Calculated properties

compound & space group & case & method & remark & surface energy per unit area [J m-2] \\
\hline
Hf3CoGe2 & Pnma & (100) surface, 5.3 Å film & r²SCAN+rVV10 & - & 2.1 \\
rhombohedral ordered Cd$_{0.6}$Zn$_{0.4}$S$_{0.4}$Te$_{0.6}$(11$\bar{2}$0) slab & R3m, No. 160 & 6.4 Å thick film & r²SCAN+D3(BJ)+SOC & doubtful: it includes the strain energy of another functional's geometry & 0.4 \\
tetragonal ZnAg$_3$Y$_4$(110) slab & P4/mmm, No. 123 & 5.0 Å thick film & r2SCAN & - & 1.1 \\
Si2CGe & Fmm2 & (110) surface, 4.9 Å film & PBEsol & - & 1.2 \\
tetragonal RuTa$_2$(110) slab & P4/mmm, No. 123 & 4.5 Å thick film & PET-OMAD-S (machine-learned potential) & - & 2.4 \\
tetragonal LaMg$_5$Ba$_4$(110) slab & P4/mmm, No. 123 & 5.9 Å thick film & HSE06 & doubtful: it includes the strain energy of another functional's geometry & 0.5 \\
monoclinic Mo$_8$Nb$_2$Hf(110) slab & C2/m, No. 12 & 9.3 Å thick film & r²SCAN+rVV10+SOC & doubtful: it includes the strain energy of another functional's geometry & 3.5 \\
monoclinic AuSrSbSe$_3$(010) slab & P2$_1$/m, No. 11 & 6.0 Å thick film & PBEsol & - & 0.5 \\
tetragonal ZnTl$_2$SiTe$_4$(100) slab & I$\bar{4}$2m, No. 121 & 16.7 Å thick film & HSE06 & - & 0.1 \\
tetragonal Au$_5$Ta(110) slab & P4/mmm, No. 123 & 4.1 Å thick film & HSE06 & doubtful: it includes the strain energy of another functional's geometry & 1.3 \\
tetragonal CdCu$_2$SiS$_4$(100) slab & I$\bar{4}$2m, No. 121 & 8.1 Å thick film & PET-MAD-S 1.6 (machine-learned potential) & - & 0.9 \\
tetragonal PtCo$_2$(110) slab & I4/mmm, No. 139 & 9.3 Å thick film & LDA & doubtful: it includes the strain energy of another functional's geometry & 2.8 \\
cubic Pb$_3$Yb(111) slab & Pm$\bar{3}$m, No. 221 & 8.3 Å thick film & r2SCAN & - & 0.5 \\
trigonal AlWN$_2$(11$\bar{2}$0) slab & P3m1, No. 156 & 6.0 Å thick film & r2SCAN & - & 1.8 \\
tetragonal InNiSc$_2$(110) slab & P4/mmm, No. 123 & 11.2 Å thick film & MACE-MPA-0 (machine-learned potential) & - & 1.0 \\
YGa3 & Pm-3m & (111) surface, 14.6 Å film & vdW-DF-cx & doubtful: it includes the strain energy of another functional's geometry & 1.1 \\
CsInBr2 & C2/c & (001) surface, 16.7 Å film & PET-OMAD-S (machine-learned potential) & - & 0.1 \\
tetragonal Cu$_4$Pt$_5$(100) slab & I4/mmm, No. 139 & 8.1 Å thick film & MEAM (force field) & - & 1.7 \\
monoclinic In$_2$F$_3$(010) slab & C2/m, No. 12 & 6.5 Å thick film & PBEsol & - & 0.3 \\
tetragonal ordered LaSe$_{0.8}$S$_{0.2}$(100) slab & I4/mmm, No. 139 & 6.3 Å thick film & HSE06 & doubtful: it includes the strain energy of another functional's geometry & 0.9 \\
orthorhombic Ga$_2$Nb$_3$Ti(010) slab & Cmmm, No. 65 & 13.0 Å thick film & PBEsol & - & 1.8 \\
tetragonal Al$_4$CuNiRu$_2$(100) slab & I4mm, No. 107 & 10.0 Å thick film & PBEsol & - & 2.1 \\
hexagonal GaZnMg(11$\bar{2}$0) slab & P$\bar{6}$m2, No. 187 & 8.7 Å thick film & PBEsol+D3(BJ) & doubtful: it includes the strain energy of another functional's geometry & 1.4 \\
orthorhombic ordered Mg$_{0.2}$Hg$_{0.8}$Se$_{0.2}$Te$_{0.8}$(100) slab & Imm2, No. 44 & 9.1 Å thick film & LDA & doubtful: it includes the strain energy of another functional's geometry & 0.3 \\